Calculated properties

Within PBE, ZrHf2TiO8 (C222, No. 21) is found to have an energy of mixing from ZrTi3O8 and ZrHf3O8 in the C222 structure of 10.56 meV/atom.